DFT results

HSE06 on r2SCAN+rVV10 geometries run on HfO2 in the tetragonal P42/nmc phase with 6.25% barium and 12.5% tantalum substitution on the cation sublattice, cell and ions relaxed to zero stress, single Hf26Ta4Ba2O64 SQS cell (remark: not checked against measurements; the tetragonal cell is distorted, and is tetragonal only on average) finished: highest occupied energy level vs. that of the polar Pca2_1 polymorph, aligned on the anions = -0.48 eV, E_CBM − E_CBM(polar Pca21 phase), aligned at the anions = -0.07 eV